{"compound": "Zr-doped wurtzite GaN with Zr on 6.25% of cation sites and charge-compensating vacancies on 2.08% of cation sites", "system": "stress-free, one quasi-random Ga44Zr3N48 cell", "method": "HSE", "remark": "not checked against measurements", "open-circuit LA velocity along c, vL^D [km/s]": 7.72}
{"compound": "amorphous indium gallium zinc oxide with an atomic ratio of In:Ga:Zn = 1:1:4", "system": "In atom (bonded to 6 O; 3.80 Å from the defect) at an O vacancy holding one H (charge -1; as H on metal; the missing O was bonded to 1 In and 2 Zn; nearest metals Zn at 1.9 Å, Zn at 1.9 Å, In at 2.5 Å, Zn at 3.0 Å and Ga at 3.1 Å)", "method": "r²SCAN", "remark": "not checked against measurements; a learned potential made the glass; metals trap two of the electrons, and in HSE06 such forms are almost never as stable as charge +1; includes a lasting rearrangement of the glass; without the cell's charged background, about 0.2 eV higher per unit of positive charge; with the core hole its sign may differ", "In 1s BE shift (initial state only) vs. mean In BE of the defect-free film [eV]": -0.29, "change in the atom's initial-state In 1s binding energy on introducing the defect [eV]": 0.00}
{"compound": "clean (110) facet of Mo", "system": "reaction Mo(cht)(CO)3 → Mo(cht)(CO)3* (between the inhibitors; Mo(cht)(CO)3 = tricarbonyl(cycloheptatriene)molybdenum) at a full inhibitor layer of bis(dimethylamino)dimethylsilane (bound by SiMe2(NMe2)2 → SiC6H17N2* + ½ H2; 2.0 per nm²), 1.54 nm² cell", "method": "optB88-vdW//r²SCAN+rVV10", "remark": "not checked against measurements; the inhibitors move aside, over an unknown barrier", "energy of the adsorbed products relative to the separated reactants [eV]": -2.34}
{"compound": "B₂H₆ on 1 ML H-capped Si(111) (one H atop each top Si)", "system": "coverage 0.87 per nm², intact", "method": "r²SCAN+rVV10", "minimum non-bonding separation of adsorbate B from surface H [Å]": 2.86, "largest change in B-H bond length on adsorption [Å]": 0.002}
{"compound": "reaction Ti(CH3CH(CH3)O)4(g) + 4 SiHCl3(g) → TiSi2(s) + 2 SiCl4(g) + 4 CH3C(CH3)O(g) + 2 H2(g) + 4 HCl(g)", "method": "r²SCAN+rVV10//rev-vdW-DF2", "remark": "this method missed its lab check, putting depositions too far uphill", "ΔE_rxn (electronic) [eV]": 9.32, "reaction free energy ΔG(T = 200 °C, pi = 1 bar for each gas) [eV]": 3.79, "reaction free energy ΔG(T = 300 °C, pi = 1 bar for each gas) [eV]": 2.80, "reaction free energy ΔG(T = 400 °C, pi = 1 bar for each gas) [eV]": 1.81}
{"compound": "Ru", "space_group": "P63/mmc", "system": "free-standing 0.64 nm diameter [0001] nanowire, 10 atoms per repeat, 300 K, current along the wire", "method": "r²SCAN", "remark": "not checked against measurements; magnetic here, unlike the bulk, perhaps spuriously", "ballistic conductance [G₀]": 2.38, "conductance per unit cross-section in the ballistic limit [×10¹⁵ S/m²]": 0.580, "conductance per unit cross section relative to bulk in the ballistic limit": 0.345, "conductivity normalised by its bulk value at the same constant τ": 0.126, "ratio of majority-spin to total ballistic conductance [%]": 43}
{"compound": "HfZrO4", "space_group": "P21", "system": "As on O's site, an ordered alloy, on the 2a site with 2 Zr + 1 Hf + 1 O neighbours at a mean 2.21 Å", "method": "DD-RSH-CAM", "d_min(As–O), q = +1 [Å]": 1.87, "off-center distance of the As dopant, charge state +1 [Å]": 0.74, "d_min(As–Zr), q = -1 [Å]": 2.43, "off-center distance of the As dopant, charge state -1 [Å]": 0.62}
{"compound": "O-site N in amorphous Ga-Zn mixed oxide ([Ga]:[Zn] = 2:1)", "system": "at an O site originally bonded to Ga at 1.85 Å, Ga at 2.03 Å, Zn at 2.12 Å, Zn at 2.15 Å", "method": "DD-PBE0", "remark": "a learned potential made the glass; not checked against measurements, and a related check on crystals missed; a single hole may be bound too weakly; one site in one model; includes a lasting rearrangement of the glass", "U_eff [eV]": -0.37}